Calculations on a (10-10)-oriented surface of Ir5Cr (space group P-62m, hexagonal) (d_slab = 8.1 Å) with hybrid DFT (HSE06) (remark: doubtful: it includes the strain energy of another functional's geometry) yield a specific surface energy of 2.6 J m⁻².
With r2SCAN+D3(BJ)-ATM, we obtain for a (100)-oriented surface of titanium orthosilicate (TiSiO4) (space group P-421m, tetragonal) (d_slab = 10.9 Å) a specific surface energy of 1.1 J m⁻².
Calculations on a (100)-oriented surface of Ni5RhTi6 (space group C2/m, monoclinic) (d_slab = 6.4 Å) with DFT (PBEsol) yield a specific surface energy of 2.1 J m⁻².
With DFT (r2SCAN), we obtain for a (10-10)-oriented surface of δ-Al3Pd2 (space group P-3m1, trigonal) (d_slab = 10.9 Å) a specific surface energy of 1.9 J m⁻².
With r2SCAN+D3(BJ)-ATM+SOC, we obtain for a (010)-oriented surface of InHgCuTe3 (space group Cm, monoclinic) (d_slab = 4.4 Å) (remark: doubtful: it includes the strain energy of another functional's geometry) a specific surface energy of 0.3 J m⁻².
Calculations on a (110)-oriented surface of NiTi2 (space group Cmcm, orthorhombic) (d_slab = 8.5 Å) with DFT-LDA (remark: doubtful: it includes the strain energy of another functional's geometry) yield a specific surface energy of 2.4 J m⁻².
Calculations on a (010)-oriented surface of Pd2WNbSi2 (space group P21/m, monoclinic) (d_slab = 3.7 Å) with vdW-DF-cx (remark: doubtful: it includes the strain energy of another functional's geometry) yield a specific surface energy of 2.4 J m⁻².
With MS-PBEl, we obtain for the (100) surface of HfFeP (space group Pnma) (12.4 Å film) (remark: doubtful: it includes the strain energy of another functional's geometry) a specific surface energy of 2.5 J m⁻².
With vdW-DF3-opt2, we obtain for a (11-20)-oriented surface of Ga4BAs3Sb2 (space group R3m, rhombohedral) (d_slab = 6.0 Å) (remark: doubtful: it includes the strain energy of another functional's geometry) a specific surface energy of 0.7 J m⁻².
With DFT-LDA, we obtain for a (11-20)-oriented surface of Ti2Zr2C3N (space group R-3m, rhombohedral) (d_slab = 6.3 Å) (remark: doubtful: it includes the strain energy of another functional's geometry) a specific surface energy of 3.3 J m⁻².
With AM05, we obtain for a (100)-oriented surface of Sn4PbS5 (space group I4, tetragonal) (d_slab = 4.6 Å) (remark: doubtful: it includes the strain energy of another functional's geometry) a specific surface energy of 0.3 J m⁻².
With DFT (r2SCAN), we obtain for a (001)-oriented surface of Bi2SSe2 (space group Pnma, orthorhombic) (d_slab = 11.2 Å) a specific surface energy of 0.2 J m⁻².
Calculations on the (100) surface of Co2AgCu (space group I4/mmm) (3.6 Å film) with DFT (PBEsol) yield a specific surface energy of 1.7 J m⁻².
Calculations on a (10-10)-oriented surface of CuPt3Sc3Ge2 (space group P-62m, hexagonal) (d_slab = 22.7 Å) with DFT (PBEsol) yield a specific surface energy of 1.9 J m⁻².
Calculations on a (11-20)-oriented surface of HfCuNS (space group R-3m, rhombohedral) (d_slab = 9.0 Å) with DFT (PBEsol) yield a specific surface energy of 1.2 J m⁻².
With hybrid DFT (HSE06), we obtain for the (001) surface of Y2ZrAs3 (space group I4/mmm) (16.8 Å film) (remark: doubtful: it includes the strain energy of another functional's geometry) a specific surface energy of 0.7 J m⁻².
Calculations on a (100)-oriented surface of Al2Hf3 (space group P42/mnm, tetragonal) (d_slab = 7.5 Å) with DFT (PBEsol) yield a specific surface energy of 2.2 J m⁻².
With SCAN+rVV10, we obtain for a (100)-oriented surface of Pb2SeTe (space group I41/amd, tetragonal) (d_slab = 15.7 Å) (remark: doubtful: it includes the strain energy of another functional's geometry) a specific surface energy of 0.2 J m⁻².
With DFT (PBEsol), we obtain for a (010)-oriented surface of magnesium cyanamide (MgCN2) (space group Pnma, orthorhombic) (d_slab = 4.9 Å) a specific surface energy of 0.8 J m⁻².
Calculations on the (100) surface of Ta3Ni4 (space group I4/mmm) (7.8 Å film) with DFT (r2SCAN) yield a specific surface energy of 3.1 J m⁻².
With HSE03, we obtain for the (100) surface of K3InBr4 (space group I4/mmm) (6.5 Å film) (remark: doubtful: it includes the strain energy of another functional's geometry) a specific surface energy of 0.1 J m⁻².
With DFT-LDA, we obtain for a (11-20)-oriented surface of Ga2InB2Sb5 (space group R3m, rhombohedral) (d_slab = 8.2 Å) (remark: doubtful: it includes the strain energy of another functional's geometry) a specific surface energy of 0.5 J m⁻².
Calculations on a (311)-oriented surface of CaF2-type nickel disilicide (d_slab = 4.9 Å) with DFT (r2SCAN) yield a specific surface energy of 1.7 J m⁻².
Calculations on a (10-10)-oriented surface of In3Au2PtY3 (space group P-62m, hexagonal) (d_slab = 13.3 Å) with DFT (PBEsol) yield a specific surface energy of 1.5 J m⁻².